We ran r²SCAN+rVV10 on SnS2 (P4_2/nmc) and found that its exfoliation energy (E_exf) is 17.5 meV Å⁻², its single-layer E_vac − E_VBM (E_vac − E_F for a metal) is 6.38 eV, its isolated-layer net areal moment density m/A is 0 μB per nm², its calculated offset of the lowest direct gap above the band gap E_g in a free-standing single layer is 0.29 eV and its calculated bandgap difference ΔE_g (isolated layer minus bulk crystal) is 0.59 eV. When Cr2TiNb10VO8 (P4/mmm) is calculated with r2SCAN meta-GGA, the mean atomic volume is 13 Å³ per atom.